Computed values

r2SCAN+rVV10 predicts that an isolated slab with 6 metal-atom layers built from bulk P42/nmc HfO2 in the (110) orientation (indices for (a, b, c) = (3.6, 3.6, 5.2) Å, 2 H2O(ads) per 26 Å² on each side) (remark: the same calculation in HSE06 missed its lab check; it may have no barrier to the lower form; sensitive to the arrangement of H; only metastable; the k-mesh can miss a band edge) has an IP (bulk VBM, average of both sides) of 5.95 eV.
HSE06 on r2SCAN+rVV10 geometries predicts that an unsupported (100) nanosheet comprising 6 cationic layers of m-Hf0.5Zr0.5O2 (P21/c) (alternating Hf/Zr layers, 1 substitution(s) of 2 Cl for one O per 27 Å² cell on each side) (remark: not checked against measurements; the k-mesh can miss a band edge) has an average ionization potential of the two surfaces of 8.67 eV, a mean electron affinity of the two faces of 4.36 eV and a calculated band gap E_g (counting any surface states) of 4.3 eV.
HSE06 on r2SCAN+rVV10 geometries gives an unsupported (-101) nanosheet comprising 8 cationic layers of m-ZrO2 (P21/c) (each face with 1 extra O in peroxide form per 35 Å² surface cell) (remark: not checked against measurements; the k-mesh can miss a band edge) a depth of the valence band maximum below the higher of the two surface vacuum levels of 8.07 eV, an IE (lower-E_vac face) of 6.84 eV, an electron affinity χ on the side with the higher vacuum level of 3.74 eV, a lower-vacuum-level-side electron affinity of 2.51 eV and a calculated band gap E_g (counting any surface states) of 4.3 eV.